## gas-phase reaction SiMe3(StBu) → SiMe3(SH) + Me2C=CH2
PBE0-D3(BJ) results
imaginary frequency of the transition state (absolute value): 1102 cm^-1
C···H separation in the TS structure for the bond undergoing scission: 1.208 Å
S···C separation in the TS structure for the bond undergoing scission: 2.870 Å
length of the incipient S-H bond at the first-order saddle point: 1.952 Å

## the gas-phase reaction BiH2(NMe2) → BiH + HNMe2
ωB97M-V//PBE0-D3(BJ) results
remark: not checked against measurements; the products need a change of spin
enthalpy of activation, ΔH‡, at T = 298 K for one step: 139.4 kJ mol⁻¹
one-step Gibbs energy of the transition state relative to the reactants at 298 K and 1 bar: 140 kJ mol⁻¹
one-step Gibbs energy of the transition state relative to the reactants at 500 K and 1 bar: 141 kJ mol⁻¹
one-step Gibbs energy of the transition state relative to the reactants at 700 K and 1 bar: 142 kJ mol⁻¹

## TiN(111), with a full layer of F in the places of the next N versus amorphous SiO2 with 4.1 OH per nm², initial uptake of tricarbonyl(trimethylenemethane)ruthenium with no inhibitor, under 10 Pa of precursor
transition-state theory on rev-vdW-DF2//r2SCAN+rVV10 (no better than guessing on published processes) results
remark: this method missed its lab check on sticking probabilities; first steps on ideal surfaces, not a film's selectivity; one patch of a glass that a learned potential made; the reference surface relaxed to a lower form; the slab has a lower form; this approach missed its lab check on selectivity; uptake on F-covered TiN may be too high
log10 of the uptake rate on F-covered TiN over that on SiO2 (150 °C): -14.1

## the gas-phase reaction TeH(tBu) → Te + isobutane
ωB97M(2)//PBE0-D3(BJ) results
remark: not checked against measurements; spin-orbit coupling is treated only roughly
reaction enthalpy change, ΔH_rxn (298 K): 78.0 kJ mol⁻¹